First-principles data

β-Si3N4(0001) (6.0 NH2/nm², 6.0 NH/nm²), N atom (in C9H24N3Zr; bonded to 2 C and Zr; one of 3 alike) of the adsorbed product of the step N-H* + Zr(NEtMe)4 → N-Zr(NEtMe)3* + HNEtMe, 0.67 nm⁻² coverage by r2SCAN on r2SCAN+rVV10 geometries (remark: the product may have lower forms) => net Bader charge of the nitrogen atom in the ground state -1.30 e, Bader atomic charge q(N) in the core-hole final state, hole charge counted -1.21 e, increase in the adsorbate's Bader electron population with the core hole (an overestimate of the charge transfer) 0.16, spread of the N 1s initial-state shifts across like atoms (highest minus lowest) 0.28 eV
wurtzite aluminum nitride, pair made of a germanium dopant on an aluminum site and a gallium dopant on an aluminum site, defect charge of -1 by DFT (r2SCAN) => Bader partial charge q on one nitrogen atom lying 1.2 Å from the defect center -2.00 e, ⟨q_Bader⟩ over 3 N atoms at 2.5 Å from the defect centre -2.21 e, ⟨q_Bader⟩ over 2 Al atoms at 2.7 Å from the defect centre 2.41 e, Bader partial charge q on one nitrogen atom lying 3.2 Å from the defect center -2.39 e, ⟨q_Bader⟩ over 2 N atoms at 3.4 Å from the defect centre -2.21 e, Bader partial charge q on one aluminum atom lying 3.4 Å from the defect center 2.41 e